First-principles data

MoSe$_{2}$ (2H polytype, P63/mmc) containing 6.7×10²⁰ Te atoms per cm³ on 2.08% of its Se lattice sites (bulk layered crystal, periodic array of neutral dopants, at the undoped r2SCAN+rVV10 lattice, no spin-orbit coupling) was studied in HSE06 on r²SCAN+rVV10 geometries (remark: not checked against measurements), where its no. of free carriers per dopant (host conduction or valence band) equals 0.00, its calculated band gap of the pristine host equals 1.388 eV and its calculated occupied–unoccupied gap of the doped cell on the sampled k-grid equals 1.365 eV. GaN (P63mc) with Sc on 6.25% of the Ga sites (2.7×10²¹ cm⁻³) (periodic array of neutral dopants, at the undoped r2SCAN lattice, no spin-orbit coupling) was studied in HSE06 on r²SCAN geometries (remark: not checked against measurements), where its no. of free carriers per dopant (host conduction or valence band) equals 0.00, its calculated band gap of the pristine host equals 3.199 eV and its calculated occupied–unoccupied gap of the doped cell on the sampled k-grid equals 3.397 eV. Within r2SCAN, heavily doped Si (Fd-3m) with O substituting for 0.781% of the host atoms (3.9×10²⁰ cm⁻³) (periodic array of neutral dopants, at the undoped r2SCAN lattice, site symmetry mm2, no spin-orbit coupling) (remark: not checked against measurements; one dopant per cell can't show mixed charge states) is found to have a no. of free carriers per dopant (host conduction or valence band) of 0.00. Within TASK on r²SCAN geometries, cubic SiC (3C, F-43m) doped with 7.6×10²⁰ cm⁻³ O (1.56% of the Si sites) (periodic array of neutral dopants, at the undoped r2SCAN lattice, site symmetry mm2, no spin-orbit coupling) (remark: not checked against measurements; one dopant per cell can't show mixed charge states) is found to have a no. of free carriers per dopant (host conduction or valence band) of 0.00. Within r2SCAN, GaN (hexagonal, P63mc) with 6.25% In occupancy on the Ga site (2.7×10²¹ cm⁻³) (periodic array of neutral dopants, at the undoped r2SCAN lattice, no spin-orbit coupling) (remark: not checked against measurements) is found to have a no. of free carriers per dopant (host conduction or valence band) of 0.00. InGaZnO$_{4}$ in the R3m structure with 11.1% Pb occupancy of the In positions (dopant density 1.4×10²¹ cm⁻³) (crystal with Ga and Zn in separate layers, periodic array of neutral dopants, at the undoped r2SCAN lattice, no spin-orbit coupling) was studied in HSE06 on r²SCAN geometries (remark: not checked against measurements; one dopant per cell can't show mixed charge states), where its no. of free carriers per dopant (host conduction or valence band) equals 0.00. InAs:N (F-43m, [N] = 1.1×10²¹ cm⁻³, 6.25% of the As sublattice) (periodic array of neutral dopants, at the undoped r2SCAN+rVV10 lattice, no spin-orbit coupling) was studied in TASK on r²SCAN geometries (remark: not checked against measurements), where its no. of free carriers per dopant (host conduction or valence band) equals 0.00. WSe$_{2}$ (2H polytype, P63/mmc) containing 6.7×10²⁰ S atoms per cm³ on 2.08% of its Se lattice sites (bulk layered crystal, periodic array of neutral dopants, at the undoped r2SCAN+rVV10 lattice, no spin-orbit coupling) was studied in HSE06 on r²SCAN+rVV10 geometries (remark: not checked against measurements), where its no. of free carriers per dopant (host conduction or valence band) equals 0.00, its calculated band gap of the pristine host equals 1.497 eV and its calculated occupied–unoccupied gap of the doped cell on the sampled k-grid equals 1.499 eV. cubic SiC (3C, F-43m) doped with 7.6×10²⁰ cm⁻³ Tl (1.56% of the C sites) (periodic array of neutral dopants, at the undoped r2SCAN lattice, no spin-orbit coupling) was studied in TASK on r²SCAN geometries (remark: not checked against measurements; one dopant per cell can't show mixed charge states), where its no. of free carriers per dopant (host conduction or valence band) equals 0.00. Within r2SCAN, InSb (space group F-43m) doped with 9.0×10²⁰ cm⁻³ Bi occupying 6.25% of the Sb sublattice (periodic array of neutral dopants, at the undoped r2SCAN+rVV10 lattice, no spin-orbit coupling) (remark: not checked against measurements) is found to have a no. of free carriers per dopant (host conduction or valence band) of 0.00. Sb-doped GaN (P63mc, 1.39% of N sites substituted, 6.1×10²⁰ cm⁻³) (periodic array of neutral dopants, at the undoped r2SCAN lattice, no spin-orbit coupling) was studied in TASK on r²SCAN geometries (remark: not checked against measurements), where its no. of free carriers per dopant (host conduction or valence band) equals 0.00. Within r2SCAN, W-doped α-Ga$_{2}$O$_{3}$ (R-3c) with 6.25% of the Ga sites substituted (2.6×10²¹ cm⁻³) (periodic array of neutral dopants, at the undoped r2SCAN lattice, no spin-orbit coupling) (remark: not checked against measurements; one dopant per cell can't show mixed charge states) is found to have a no. of free carriers per dopant (host conduction or valence band) of 0.00. Within TASK on r²SCAN geometries, InP (space group F-43m) doped with 6.1×10²⁰ cm⁻³ Ga occupying 3.12% of the In sublattice (periodic array of neutral dopants, at the undoped r2SCAN+rVV10 lattice, no spin-orbit coupling) (remark: not checked against measurements) is found to have a no. of free carriers per dopant (host conduction or valence band) of 0.00. cubic SrTiO$_{3}$ (Pm-3m) doped with Hf on 6.25% of the Ti sites (1.0×10²¹ cm⁻³) (periodic array of neutral dopants, at the undoped r2SCAN lattice, no spin-orbit coupling) was studied in HSE06 on r²SCAN geometries (remark: not checked against measurements; forms that distort the whole host were lower), where its no. of free carriers per dopant (host conduction or valence band) equals 0.00 and its calculated occupied–unoccupied gap of the doped cell on the sampled k-grid equals 3.376 eV. Si$_{3}$Ge (P-4m2) with a substitutional N concentration of 1.9×10²⁰/cm³ (1.56% of Ge lattice sites) (ordered alloy, periodic array of neutral dopants, at the undoped r2SCAN lattice, site symmetry m, no spin-orbit coupling) was studied in TASK on r²SCAN geometries (remark: not checked against measurements; another form is close in energy, and other methods may prefer it; one dopant per cell can't show mixed charge states), where its no. of free carriers per dopant (host conduction or valence band) equals 0.00. InAlP$_{2}$ (P-4m2) with a substitutional Ge concentration of 6.8×10²⁰/cm³ (6.25% of In lattice sites) (ordered alloy, periodic array of neutral dopants, at the undoped r2SCAN lattice, no spin-orbit coupling) was studied in LAK on r²SCAN geometries (remark: not checked against measurements; one dopant per cell can't show mixed charge states), where its no. of free carriers per dopant (host conduction or valence band) equals 0.00. Within TASK on r²SCAN+rVV10 geometries, WS$_{2}$ (2H polytype, P63/mmc) containing 3.7×10²⁰ Te atoms per cm³ on 1% of its S lattice sites (bulk layered crystal, periodic array of neutral dopants, at the undoped r2SCAN+rVV10 lattice, no spin-orbit coupling) (remark: not checked against measurements) is found to have a no. of free carriers per dopant (host conduction or valence band) of 0.00. Within LAK on r²SCAN+rVV10 geometries, MoTe$_{2}$ (2H polytype, P63/mmc) containing 5.4×10²⁰ Tc atoms per cm³ on 4.17% of its Mo lattice sites (bulk layered crystal, periodic array of neutral dopants, at the undoped r2SCAN+rVV10 lattice, site symmetry mm2, no spin-orbit coupling) (remark: not checked against measurements; another form is close in energy, and other methods may prefer it; one dopant per cell can't show mixed charge states) is found to have a no. of free carriers per dopant (host conduction or valence band) of 0.00. WS$_{2}$ (2H polytype, P63/mmc) containing 7.7×10²⁰ Tc atoms per cm³ on 4.17% of its W lattice sites (bulk layered crystal, periodic array of neutral dopants, at the undoped r2SCAN+rVV10 lattice, site symmetry mm2, no spin-orbit coupling) was studied in TASK on r²SCAN+rVV10 geometries (remark: not checked against measurements; another form is close in energy, and other methods may prefer it; one dopant per cell can't show mixed charge states), where its no. of free carriers per dopant (host conduction or valence band) equals 0.00. Al-doped α-Ga$_{2}$O$_{3}$ (R-3c) with 3.12% of the Ga sites substituted (1.3×10²¹ cm⁻³) (periodic array of neutral dopants, at the undoped r2SCAN lattice, no spin-orbit coupling) was studied in TASK on r²SCAN geometries (remark: not checked against measurements), where its no. of free carriers per dopant (host conduction or valence band) equals 0.00. 4H-SiC (P63mc) doped with vanadium to 1.3×10²¹ cm⁻³ (2.78% of the silicon sites) (periodic array of neutral dopants, site beside 4 C (quasi-cubic), at the undoped r2SCAN lattice, site symmetry m, no spin-orbit coupling) was studied in LAK on r²SCAN geometries (remark: not checked against measurements; another form is close in energy, and other methods may prefer it; one dopant per cell can't show mixed charge states), where its no. of free carriers per dopant (host conduction or valence band) equals 0.00.